Computed values

Crystal; Space group; System; Theory; Remark; Result
zinc-blende indium phosphide; #216; hydrogen–cadmium defect pair (H_i–Cd_In), ground-state configuration in each charge state; DD-r2SCAN; -; "P_min (q = 0), lowest principal value of the elastic dipole tensor Pij (P > 0 for expansion) 4.4 eV; middle principal value of the elastic dipole tensor Pij at q = 0 (positive = expands the crystal) 4.4 eV; largest eigenvalue of the defect force-dipole tensor at charge 0 (positive when the defect expands the lattice) 5.6 eV"
HZO; #7; tungsten–nitrogen defect pair (WHf–NO), polar o-phase, (001) planes stacked Hf/Zr/Hf/Zr, q = 0, spin state S = 1/2, O site with a first shell of 2 Hf + 1 Zr at d_avg = 2.11 Å, local symmetry ~C1; PBEsol on HSE06 geometries; -; "N↑ − N↓ summed over all Hf atoms 0.03 electrons; N↑ − N↓ summed over all N atoms -0.03 electrons; N↑ − N↓ summed over all O atoms 0.23 electrons; N↑ − N↓ summed over all W atoms 0.70 electrons; N↑ − N↓ summed over all Zr atoms 0.07 electrons"
Al3Ni2; #164; lithium incorporated on the nickel sublattice (LiNi), chemical potentials bounded by the elemental phases or spontaneous vacancy formation, competing compounds not considered; RPBE on r2SCAN geometries; not checked against measurements; "dissolution energy of Li from bulk Li (Ni-rich) 1.53 eV; dissolution energy of Li from bulk Li (Al-rich) 0.04 eV"
tetragonal (P42/nmc) Hf0.5Zr0.5O2 with Sr on 3.12% of the cation sites and Ta on 6.25% of the cation sites; -; stress-free, one quasi-random Zr15Hf14Ta2SrO64 cell; r2SCAN+rVV10; the tetragonal cell is distorted, and is tetragonal only on average; "effective CN of Sr 7.9; average length of bonds to Sr 2.434 Å; effective CN of O 3.3; average length of bonds to O 2.138 Å"
monoclinic hafnium oxide; -; vacancy–yttrium defect pair (VO–YHf), charge -1, on the O site with 3 Hf at 2.04 to 2.14 Å, atom: Hf with 6 O at 2.05 to 2.36 Å, 2.0 Å from the defect; HSE06 ΔSCF on r2SCAN geometries; "such values missed their lab check, which had only other elements; the frozen core may make Hf's shifts 10 to 20% too large"; change in hafnium 4f binding energy from its perfect-crystal value -0.81 eV
Ni(CH2CHCH2)2_ad → Ni(CH2CHCH2)_ad + CH2CHCH2_ad on Cl-precovered NiSi2(111) (Si-term., 7.8 Cl_ad/nm²); -; in-plane cell area 1.15 nm²; harmonic transition-state theory on rev-vdW-DF2; "this method missed its lab check on clean surfaces' barriers; the surface itself rearranges; the layer rearranges into a higher form than its reference, and a lower one may exist; may be too fast, as any rise to the separated fragments isn't counted"; log10 γ (reaction probability per gas-phase collision with the surface, no blocking by the layer, 300 °C) -10.1
OH-terminated amorphous InGaZnO4 (6.9 OH nm⁻²); -; band of the torsion of OH bonded to Ga (one mode per cell) at the reacting site before the step O-HfCl3* + H2O → O-HfCl2(OH)* + HCl (earlier: HfCl4 binds at O-H and loses Cl as HCl), in-plane cell area of 1.2 nm²; rev-vdW-DF2; "not checked against measurements; one small patch, and a learned potential made the glass; other bonds also changed, which the equation doesn't show"; IR band intensity per simulation cell (electric field along the surface normal) 6.8 km/mol
individual Cl atom on an uncovered RuO2(110) substrate; -; -; rev-vdW-DF2; not checked against measurements; adatom adsorption energy E_ads (gas-phase atom as zero, negative if bound) -3.013 eV
Ru(10-10) with 4.4 F/nm² on the terrace; -; etch step *RuO + *F → RuOF(g) (the Ru is an adatom, and takes F from the terrace), surface area of 0.92 nm² per cell; r2SCAN+rVV10; "its electronic state is in doubt; r2SCAN+rVV10's magnetism here may be an artefact; the saddle may be that of another motion"; ZPE correction to the activation energy -0.01 eV
amorphous In2O3; -; "In atom (bonded to 6 O; 3.62 Å from the defect) at interstitial H (charge -1; as a hydroxyl; nearest metals In at 2.6 Å, In at 2.7 Å, In at 2.7 Å, In at 2.7 Å and In at 2.9 Å)"; HSE06 on r2SCAN geometries; "such values missed their lab check, which had only other elements; a learned potential made the glass; it may ionize in a larger cell; metals trap two of the electrons, and in HSE06 such forms are almost never as stable as charge +1"; ¹¹⁵In C_Q -336 MHz
amorphous In-Ga-Zn oxide (In:Ga:Zn = 2:3:1); -; "In atom (neighbours O at 2.08, 2.10 and 2.11 Å; H at 1.77 and 2.19 Å; nearest metal Ga at 3.19 Å; 1.77 Å from the defect) at an O vacancy holding two H (charge 0; as two H on metals; the missing O was bonded to 1 In and 2 Ga; nearest metals In at 1.9 Å, Ga at 2.0 Å, Ga at 2.5 Å, Ga at 3.2 Å and Ga at 3.6 Å)"; DFT-r2SCAN; "not checked against measurements; a learned potential made the glass; includes a lasting rearrangement of the glass; with the core hole its sign may differ"; "initial-state In 1s core-level binding energy shift relative to the In average in the defect-free film 0.28 eV; initial-state chemical shift of the In 1s XPS binding energy from the same atom's defect-free value 0.36 eV"
amorphous ternary oxide containing gallium and zinc in a mole ratio of 1 to 5; -; O atom (bonded to 1 Ga and 3 Zn at 1.88 to 2.02 Å), sample 7, generated by quenching, no defect introduced; r2SCAN with semicore states; "such values missed their lab check; a learned potential made the glass"; electric quadrupole coupling constant C_Q of the O-17 nucleus -3.34 MHz
4H-silicon carbide; -; vanadium incorporated on the silicon sublattice paired with boron incorporated on the carbon sublattice, ground-state configuration in each charge state; DFT-r2SCAN; not checked against measurements; "P_min (q = 0), lowest principal value of the elastic dipole tensor Pij (P > 0 for expansion) 2.5 eV; middle principal value of the elastic dipole tensor Pij at q = 0 (positive = expands the crystal) 12.0 eV; largest eigenvalue of the defect force-dipole tensor at charge 0 (positive when the defect expands the lattice) 12.0 eV"
surface-fluorinated α-Al2O3(0001), 10.2 F nm⁻²; -; reaction AlI* + F* + HI(g) → AlI2* + HF(g) at a top Al atom (originally bonded to 3 F and 3 O), reconstructed surface, 1.37 nm² cell; HSE06-D3(BJ)//r2SCAN+rVV10; "not checked against measurements; a state may be metastable; the surface has many rebuilt forms, and lower ones may exist"; reaction energy for uptake of the ligand 0.35 eV
a-Al2O3/a-In3GaZn2O8 stack; -; "In atom (bonded to 5 O at 2.20 to 2.46 Å and 1 Al at 2.89 Å; 1.8 Å from the defect's centre; 1.0 Å into the amorphous In3GaZn2O8 from the interface) at an O vacancy (charge 0; 0.6 Å into the amorphous In3GaZn2O8 from the interface) in a stack"; HSE06 ΔSCF; "atoms' shifts narrowly missed their lab check; one small model of the interface"; indium 3d binding energy minus its average over the interior of the amorphous In3GaZn2O8 lacking the defect -0.24 eV
atomic Si adsorbed on Ni-terminated δ-Ni2Si(100) (axes b < a < c) precovered with 13.4 Si per nm²; -; in-plane cell area 1.05 nm²; optB88-vdW//rev-vdW-DF2; "the same calculation in rev-vdW-DF2 missed its lab check on clean surfaces; the surface itself rearranges"; E_ads − E_ads(clean surface), positive if weaker 0.42 eV